First-principles data

Fm-3m Au(110) on P-62m SrP(10-10) by r²SCAN+rVV10 (remark: this method failed a lab check: work of separation) → work of separation 2.08 J/m2
I23 Bi12GeO20(110) on I-43d Bi4Ge3O12(110) by r²SCAN+rVV10 → work of separation 1.14 J/m2, shortest interatomic distance across the interface 1.76 Å, potential step due to the interface dipole -0.708 eV
RuAl(110)/LaPd3(110) interface by r²SCAN+rVV10 → work of separation 3.72 J/m2, shortest interatomic distance across the interface 2.51 Å, contact potential Vc 0.600 eV
ThN(111)/Cu2HgSiS4(010) interface by r²SCAN+rVV10 (remark: this method failed a lab check: work of separation) → work of separation 2.73 J/m2
SrCl2(111)/cubic HfO2(110) interface, lattice match 3 by r²SCAN+rVV10 → work of separation 0.831 J/m2, shortest interatomic distance across the interface 2.45 Å, potential step due to the interface dipole 1.25 eV
SrNbO3(101)/InBi(001) interface, lattice match 2 by r²SCAN+rVV10 → work of separation 1.05 J/m2, shortest interatomic distance across the interface 3.14 Å, contact potential Vc -1.90 eV
ZnSb2O6(100)/cubic GaN(110) interface by r²SCAN+rVV10 → work of separation 3.62 J/m2, shortest interatomic distance across the interface 1.83 Å, potential step due to the interface dipole 1.49 eV
BL ZrNBr (SG #59) by r²SCAN+rVV10 → work of separation 0.223 J/m2, shear stiffness per unit area 15.8 GPa/nm, van der Waals gap (nucleus to nucleus) 2.77 Å
Fm-3m NaF(100) on F-43m GaN(100) by r²SCAN+rVV10 → work of separation 0.901 J/m2, shortest interatomic distance across the interface 2.28 Å, potential step due to the interface dipole -2.49 eV
LaCuO2(01-12)/BaSrTi2O6(110) [perovskite (100)] interface by r²SCAN+rVV10 → work of separation 1.76 J/m2, shortest interatomic distance across the interface 1.87 Å, potential step due to the interface dipole -1.19 eV
Fe(100)/MgO(100) interface by r²SCAN+rVV10 (remark: this method failed a lab check: work of separation) → work of separation 2.01 J/m2
bilayer Hf2PTe2 by r²SCAN+rVV10 (remark: this method failed a lab check: work of separation) → work of separation 0.349 J/m2